rev-vdW-DF2 gives the reaction Ru(C2H5)Cp(CO)2* → Ru(C2H4)Cp(CO)2* + H* on Ru(10-15) precovered with 4.1 C2H5 per nm² (1.69 nm² cell) (remark: this method missed its lab check on clean surfaces' barriers; any barrier to entering the layer is left out) a transition-state level on the energy profile, with the gas-phase reactant as zero of -0.92 eV.
rev-vdW-DF2 gives the reaction SiH3N(CH3)2* → SiH2N(CH3)2* + H* on Ni/Si-terminated NiSi(111) precovered with 1.9 (EtCp) per nm² (1.54 nm² cell) (remark: this method missed its lab check on clean surfaces' barriers; the saddle has no imaginary mode on a rigid slab; any barrier to entering the layer is left out; the saddle is mainly another motion than the bond's breaking) a transition-state level on the energy profile, with the gas-phase reactant as zero of -0.63 eV.
rev-vdW-DF2 predicts that the reaction Ir(EtCp)(CO)2* → Ir(EtCp)(CO)* + CO* on Ir(111) precovered with 5.6 CO per nm² (1.61 nm² cell) (remark: this method missed its lab check on clean surfaces' barriers; any barrier to entering the layer is left out) has a transition-state level on the energy profile, with the gas-phase reactant as zero of -2.62 eV.
RPBE//rev-vdW-DF2 gives the reaction CH3CH2I* → C2H5* + I* on Rh(111) precovered with 1.9 acac per nm² (1.57 nm² cell, acac: acetylacetonate) (remark: any barrier to entering the layer is left out) a transition-state level on the energy profile, with the gas-phase reactant as zero of 0.88 eV.
rev-vdW-DF2 predicts that the reaction AlH3(N(CH3)3)* → AlH2(N(CH3)3)* + H* on Mo(110) precovered with 3.6 N(CH3)2 per nm² (surface cell area 1.12 nm²) (remark: this method missed its lab check on clean surfaces' barriers; the layer rearranges into a higher form than its reference, and a lower one may exist) has a transition-state level on the energy profile, with the gas-phase reactant as zero of -2.21 eV and a ΔE_TS relative to the clean surface (gas-phase reference for both) of 1.25 eV.
RPBE//rev-vdW-DF2 predicts that the reaction Si2Cl6* → 2 SiCl3* on Si-terminated tetragonal MoSi2(112) precovered with 3.2 PF3 per nm² (surface cell area 1.24 nm²) (remark: a lower path may have been missed; only an estimate, as no saddle converged) has a transition-state level on the energy profile, with the gas-phase reactant as zero of 2.26 eV.